| formula | symmetry | theory | result |
|---|---|---|---|
| Li5NBr2 | Immm | DFT-HSE06 | optical permittivity ε_opt 3.37; optical refractive index 1.84; birefringence 0.028; sub-bandgap reflectance 0.087; electronic polarizability volume 14.5 Å³ per formula unit |
| half-Heusler TiCoSb | - | DFT-r2SCAN | highest polar longitudinal optical phonon frequency 329 cm-1 |
| Zn2MnSe3 | #9 | r2SCAN and PBEsol+U | elastic constant C46 -8.4 GPa |
| ordered Hg0.5Cd0.5Te | #8 | r2SCAN+rVV10 | enthalpy of formation -0.33 eV/atom |